Calculated properties

amorphous form of HfOF2, reaction Hf* + 4 F* + 3 HNMe2(g) → Hf vacancy + HfF(NMe2)3(g) + 3 HF(g) at a top Hf atom (originally bonded to 6 F), 1.39 nm² slab cell by rev-vdW-DF2//r2SCAN+rVV10 (remark: r2SCAN+rVV10 missed its lab check on which materials etch; one site of one small amorphous model) => overall reaction energy per atom removed 5.56 eV
surface step WO(C2H5)Cl3* + H* → WOCl3* + C2H6* on the (110) face of tungsten by r2SCAN+rVV10//rev-vdW-DF2 (remark: this method puts whole depositions too far uphill) => ΔE_rxn (species adsorbed separately) 0.04 eV